DFT results

| crystal | space group | system | theory | remark | result |
|---|---|---|---|---|---|
| hexagonal Co4PtNi | P6/mmm, hexagonal | at p = 12 GPa | r²SCAN+SOC | - | D(E) averaged from about 0.2 eV below to about 0.2 eV above EF 0.777 states/eV per atom; largest atomic spin magnetic moment 1.985 μB; maximum on-site orbital magnetic moment (absolute value) 0.079 μB |
| TiPt3 | I4/mmm | on the lattice of TiAl3 | revTPSS | - | D(E) averaged from about 0.2 eV below to about 0.2 eV above EF 0.625 states/eV per atom; mean Fermi velocity ⟨vF⟩ 3.525 10⁵ m/s |
| monoclinic B3AlSb4 | Pm, monoclinic | - | HISS | - | average volume per atom 20.3 Å^3/atom |
| cubic Mg2SiS4 | Fd-3m, cubic | - | PBEsol | doubtful | static k value 11.6 |
| orthorhombic CrNiAuPd | Pmmm, orthorhombic | - | PBEsol+DMFT | - | largest screened d-shell local moment in the paramagnetic phase 4.143 μB; largest equal-time local magnetic moment of any d shell 4.260 μB |
| monoclinic InAl2Ga4P4Sb3 | Cm, monoclinic | - | PBEsol | - | bulk modulus B 65 GPa |
| tetragonal Ta2NbIrNi2 | I4mm, tetragonal | - | WC | - | D(E) averaged from about 0.4 eV below to about 0.4 eV above EF 0.924 states/eV per atom |
| orthorhombic ZrTiPbS2 | Cmcm, orthorhombic | - | LDA | - | ΔHf -0.96 eV/atom |
| orthorhombic InGa3P2Sb2 | Amm2, orthorhombic | at the lattice parameters of InGa3P2As2 | r2SCAN | without LO-TO splitting | ω_max(Γ) 377 cm^-1 |
| orthorhombic Fe5Si | Cmmm, orthorhombic | - | r2SCAN | - | net spin moment 2.10 Bohr magnetons per atom |
| Ca3GeO | Imma | +2.25% biaxial strain in the (001) plane, other dimensions held | PBEsol | without LO-TO splitting | ω_max(Γ) 359 cm^-1 |
| orthorhombic Mn2Co3Al | Cmmm, orthorhombic | - | BEEF-vdW | - | net spin moment 1.35 Bohr magnetons per atom |